DFT results

A (100)-oriented surface of MgSbSe$_2$I in C2/m, monoclinic (6.6 Å film) was studied in DFT-HSE06, where its average nearest-neighbor distance ⟨d$_{NN}$⟩ equals 2.645 Å, its slab thickness between the outermost nuclei equals 4.853 Å and its minimum atomic pair distance r$_{min}$ equals 2.492 Å. A (001) film of MnAsSe (about 8 Å thick (on the ordered crystal's own axes), with Bi for the outermost As) was studied in DFT-PBEsol, where its average nearest-neighbor distance ⟨d$_{NN}$⟩ equals 2.372 Å, its height difference Δz between the highest and lowest atoms equals 7.734 Å and its substituent–host nearest-neighbor distance in the film equals 2.687 Å.